DFT results

mBEEF predicts that the (10-10) TaCo surface [P6_3/mmc, no. 194] (12.9 Å slab) has an electronic DOS in a window of about ±0.2 eV centered on the Fermi energy of 1.210 states/eV per atom.

PBEsol predicts that the (010) TiCo2NiSi2 surface [P2_1/m, no. 11] (5.4 Å slab) has an electronic DOS in a window of about ±0.2 eV centered on the Fermi energy of 0.942 states/eV per atom.

WC predicts that Rh8Pd [I4/mmm] has an electronic DOS in a window of about ±0.2 eV centered on the Fermi energy of 1.485 states/eV per atom.

PBEsol predicts that Cs2NaFeH6 [P-3m1, no. 164] has an electronic DOS in a window of about ±0.2 eV centered on the Fermi energy of 0.664 states/eV per atom, a spin polarisation of the electronic states near the Fermi level of -100 % and a largest single-site spin moment (m_max) of 0.919 Bohr magnetons.

TASK gives the (11-20) surface of NiSiP2 [P3m1] (6.9 Å film) an electronic DOS in a window of about ±0.2 eV centered on the Fermi energy of 0.485 states/eV per atom.

BEEF-vdW predicts that Pd2Cu2InSn [I4mm, no. 107] has an electronic DOS in a window of about ±0.2 eV centered on the Fermi energy of 0.440 states/eV per atom.

r2SCAN+D3(BJ) gives the (010) Y6Au5Sn surface [Cmmm, no. 65] (22.8 Å slab) an electronic DOS in a window of about ±0.2 eV centered on the Fermi energy of 0.568 states/eV per atom.

PBEsol predicts that Ti6CSb2 [Fm-3m, no. 225] has an electronic DOS in a window of about ±0.2 eV centered on the Fermi energy of 0.989 states/eV per atom, a Voigt–Reuss–Hill shear modulus of 28.64 GPa, an E_VRH of 80.59 GPa, a single-crystal elastic constant C11 of 149.2 GPa, a single-crystal elastic constant C12 of 141.2 GPa and a single-crystal elastic constant C44 of 77.49 GPa.

r2SCAN gives the (110) Sc3AuIn2 surface [P4/mmm, no. 123] (9.4 Å slab) (remark: doubtful) an electronic DOS in a window of about ±0.2 eV centered on the Fermi energy of 0.831 states/eV per atom.

rev-vdW-DF2 predicts that ordered Ba0.8Sr0.2Zn [P4/mmm, no. 123] has an electronic DOS in a window of about ±0.2 eV centered on the Fermi energy of 0.834 states/eV per atom.

r2SCAN+SOC predicts that the (110) MgHfZrPd surface [P4mm, no. 99] (6.9 Å slab) has an electronic DOS in a window of about ±0.2 eV centered on the Fermi energy of 0.915 states/eV per atom.

PBEsol gives the (110) Sc3BC3 surface [P4/mmm, no. 123] (7.0 Å slab) an electronic DOS in a window of about ±0.2 eV centered on the Fermi energy of 0.223 states/eV per atom.

r2SCAN predicts that the (100) surface of Sr2RuCuO6 [I4/m] (10.5 Å film) has an electronic DOS in a window of about ±0.2 eV centered on the Fermi energy of 0.213 states/eV per atom, a spin polarisation of the electronic states near the Fermi level of 42.76 % and a largest single-site spin moment (m_max) of 1.587 Bohr magnetons.

r2SCAN predicts that the (100) LaPdAuSn2 surface [P4/nmm, no. 129] (6.9 Å slab) has an electronic DOS in a window of about ±0.2 eV centered on the Fermi energy of 0.725 states/eV per atom.

HSE06 gives the (110) NiAl4 surface [I4/mmm, no. 139] (7.8 Å slab) (remark: doubtful) an electronic DOS in a window of about ±0.2 eV centered on the Fermi energy of 0.469 states/eV per atom.

r2SCAN+rVV10 predicts that ScRu2CoGa4 [R-3m, no. 166] has an electronic DOS in a window of about ±0.2 eV centered on the Fermi energy of 0.318 states/eV per atom.

HSE06 gives the (001) Ba2PdGa2 surface [C2/m, no. 12] (10.6 Å slab) an electronic DOS in a window of about ±0.2 eV centered on the Fermi energy of 0.627 states/eV per atom.

PBEsol predicts that the (010) Zr2CoGa surface [P2_1/m, no. 11] (11.3 Å slab) has an electronic DOS in a window of about ±0.2 eV centered on the Fermi energy of 0.935 states/eV per atom.

WC gives the (100) TaV5C4 surface [C2/m, no. 12] (6.1 Å slab) an electronic DOS in a window of about ±0.2 eV centered on the Fermi energy of 1.038 states/eV per atom.

r2SCAN predicts that the (010) CaNi2In2 surface [C2/m, no. 12] (8.0 Å slab) has an electronic DOS in a window of about ±0.2 eV centered on the Fermi energy of 0.660 states/eV per atom.

r2SCAN predicts that the (11-20) surface of SrAgCu [P-6m2] (13.4 Å film) has an electronic DOS in a window of about ±0.2 eV centered on the Fermi energy of 0.359 states/eV per atom.

WC gives the (10-10) surface of RhPd2In6 [P-3m1] (7.8 Å film) (remark: doubtful) an electronic DOS in a window of about ±0.2 eV centered on the Fermi energy of 0.494 states/eV per atom.

PBEsol gives a film with its surfaces parallel to the (001) planes of YAuSi (thickness ≈ 12 Å, indices referred to the ordered cell, La substituted for the outermost Y) an electronic DOS in a window of about ±0.2 eV centered on the Fermi energy of 0.589 states/eV per atom.

HSE06 predicts that the (110) YSc2Al surface [P4mm, no. 99] (9.4 Å slab) has an electronic DOS in a window of about ±0.2 eV centered on the Fermi energy of 0.709 states/eV per atom.